[WC] α-quartz SiO2 (remark: doubtful: it includes the strain energy of another functional's geometry): energy relative to the C2221 structure = 3.19 meV/atom
[LAK] 4H-SrMnO3 [P63/mmc, no. 194] (remark: not the ground state; doubtful: it includes the strain energy of another functional's geometry): energy relative to the C2221 structure = 2.38 meV/atom
[WC] Y3TaO7 [Cmme, no. 67] (remark: doubtful: it includes the strain energy of another functional's geometry): energy relative to the C2221 structure = 232.4 meV/atom
[DFT (PBEsol)] GaPO4 [I-4] (remark: doubtful: it includes the strain energy of another functional's geometry): energy relative to the C2221 structure = -2.70 meV/atom
[LAK] cubic BaTiO3 (remark: doubtful: it includes the strain energy of another functional's geometry): energy relative to the C2221 structure = 5.92 meV/atom
[rSCAN] rutile SnO2 [P42/mnm, no. 136] (remark: doubtful: it includes the strain energy of another functional's geometry): energy relative to the C2221 structure = -479.0 meV/atom